Calculated properties

Within rev-vdW-DF2, Ti(CH3)(NH)Cl3(ads) → Ti(NH)Cl3(ads) + CH3(ads) on mixed-terminated (N/Ti) TiN(100) (remark: this method puts whole depositions too far uphill) is found to have a ΔE_rxn (species adsorbed separately) of -0.51 eV.
SiF2CH3/NiSi(111) with mixed Ni/Si termination was studied in r2SCAN+rVV10//rev-vdW-DF2 (remark: the same calculation in rev-vdW-DF2 missed its lab check), where its E_f (vs. CH4(g), SiH4(g), HF(g), H2(g)) equals -3.51 eV.
the aqueous cleavage of the Si-O bond of Si(OH)2-O in the ring Si(OH)2O(SiH2O)2 (a cluster model of strained SiO2) by H3PO4 (3 further explicit waters, etchant at 1 mol/L, associative path) was studied in r2SCAN-D4/SMD//B3LYP-D4 (remark: this method missed its lab check; the change with temperature is unreliable), where its decadic logarithm of the Eyring–Polanyi rate per bond in s⁻¹ at 80 °C with etchant at 1 mol dm⁻³ equals 1.6 and its decadic logarithm of the Eyring–Polanyi rate per bond in s⁻¹ at 160 °C with etchant at 1 mol dm⁻³ equals 1.6.
The B–O complex (B_Si–O_N) in beta-Si3N4 in P63/m (charge 0, on the N site with 3 Si at 1.73 Å, atom: B with 3 N at 1.47 to 1.51 Å, part of the defect) was studied in DFT (r2SCAN), where its ground-state q_Bader(B) equals 2.23 e.
An O atom (bonded to 3 Ga and 1 Zn; 3.43 Å from the defect) at an O vacancy holding one H (charge +1; as H on metal; the missing O was bonded to 2 Ga and 1 Zn; nearest metals Ga at 1.7 Å, Zn at 1.9 Å, Ga at 2.1 Å, Ga at 2.9 Å and In at 3.5 Å) in amorphous In-Ga-Zn-O (In:Ga:Zn = 1:3:2) was studied in HSE06 on r2SCAN geometries (remark: such values missed their lab check; a learned potential made the glass), where its NQCC C_Q for ¹⁷O equals -1.55 MHz.
Within ωB97M-V/SMD//B3LYP-D4, the H3O⁺-promoted hydrolysis of the Si–N bond of the Si3N4 model cluster Si(NH2)2F-NHSiH3 in water (microsolvated by 2 extra waters, 1 mol/L etchant, associative route) (remark: this method missed its lab check; probably overstates the barrier, as another protonated group would leave first; another path, with a much lower barrier, may be taken instead; ωB97M-V's Si-N barriers are far below those from measured etch rates) is found to have an effective activation Gibbs energy at 25 °C (maximum rise above the lowest preceding minimum, reactants included) of 45.2 kJ mol⁻¹ and a decadic logarithm of the Eyring–Polanyi rate per bond in s⁻¹ at 25 °C with etchant at 1 mol dm⁻³ of 4.9.
tetragonal (P42/nmc) HfO2 with Gd on 6.25% of the cation sites and Nb on 6.25% of the cation sites (stress-free, one quasi-random Hf28Gd2Nb2O64 cell) was studied in r2SCAN+rVV10 (remark: not checked against measurements; the tetragonal cell is distorted, and is tetragonal only on average; 4f levels left out), where its calculated E_gap (counting any defect levels) equals 3.79 eV.
the Al vacancy on Al/Pt-terminated fluorite PtAl2(110) (without surface reconstruction) was studied in DFT (PBEsol) (remark: not checked against measurements; this ideal face wouldn't be stable in equilibrium), where its E_f^eff at 300 °C (relative to stoichiometric bulk) equals 1.16 eV.
An In atom (neighbours O at 2.07, 2.07, 2.20, 2.23, 2.35 and 2.38 Å; nearest metal Zn at 3.21 Å; 2.74 Å from the defect) at interstitial H (charge +1; as a hydroxyl; nearest metals In at 2.6 Å, Zn at 2.6 Å, In at 2.7 Å, In at 3.1 Å and In at 3.2 Å) in a-InZnO (In:Zn = 2:1) was studied in LAK on r2SCAN geometries (remark: such values missed their lab check, which had only other elements; a learned potential made the glass; includes a lasting rearrangement of the glass), where its ¹¹⁵In C_Q equals -316 MHz and its asymmetry parameter η of the electric field gradient tensor equals 0.61.
S at the Σ5(001) twist GB in fcc Cu (dopant on Cu site, 1.56 dopant atoms/nm²) was studied in r2SCAN + Landauer transport (remark: this method missed its lab check on pure metals' clean boundaries; the solute changed the boundary's structure; may not be converged), where its ΔRA relative to the clean boundary equals 0.213 fΩ m², its resistance–area product (RA) equals 0.371 fΩ m², its mean electron reflection probability equals 29.1 % and its Landauer conductance divided by cross-sectional area equals 0.7846 ×10¹⁵ S/m².
Within harmonic transition-state theory on RPBE//rev-vdW-DF2, the reaction W(CH3)* + H* → W* + CH4* on W(110) (remark: only an estimate, as no saddle converged) is found to have a log10 of the forward rate constant in site⁻¹ s⁻¹ at 200 °C and unit coverages of 2.8, a log10 of the forward rate constant in site⁻¹ s⁻¹ at 300 °C and unit coverages of 4.5, a log10 of the forward rate constant in site⁻¹ s⁻¹ at 400 °C and unit coverages of 5.7 and a log10 k_b (s⁻¹ per site, unit coverages) at 300 °C of 7.3.
Within ωB97M-V//r2SCAN+rVV10, dicobalt hexacarbonyl tert-butylacetylene adsorbed on Si(111), with one CH3 on each top Si atom (coverage 0.87 per nm², intact) (remark: not checked against measurements) is found to have an adsorption energy (negative if bound) of -0.81 eV.
Ti(CH3)Cl3* dissociation into Ti(CH3)Cl2* and Cl* on the Si-terminated C49-TiSi2(021) surface (a < c < b) was studied in harmonic transition-state theory on rev-vdW-DF2 (remark: this method missed its lab check on barriers; DFT didn't follow the whole path), where its log10 of the forward rate coefficient in s⁻¹ at 200 °C equals 10.9, its log10 of the forward rate coefficient in s⁻¹ at 300 °C equals 11.1, its log10 of the forward rate coefficient in s⁻¹ at 400 °C equals 11.3 and its log10 of the reaction probability per incident gas molecule at 300 °C equals -1.6.
the reaction Ir(acac)3* + O* → Ir(CH3C(O)CC(CH3)O)(acac)2* + OH* on Ir(211) (acac: acetylacetonate) was studied in optB88-vdW//rev-vdW-DF2 (remark: this method puts whole depositions too far uphill), where its ΔE_rxn (species adsorbed separately) equals -1.21 eV.
Within DFT (r2SCAN), a random diamond-cubic Si0.833Ge0.167 alloy is found to have an a-axis lattice parameter of 5.478 Å, a mean d(Ge-Ge) of 2.438 Å, an average Ge-Si bond length of 2.396 Å and a mean d(Si-Si) of 2.360 Å.
Within CCSD(T)//ωB97X-D3(BJ), the loss of Cl⁻ from MoClBr4 on gas-phase electron attachment to leave neutral MoBr4 (remark: not checked against measurements; some of this molecule's thresholds have a large triples correction) is found to have a thermodynamic threshold (T = 0 K) of -1.68 eV.